Computed values

NbVC [P3m1, #156] by PET-OMat-S (machine-learned potential) → atomic volume 12.6 Å³/atom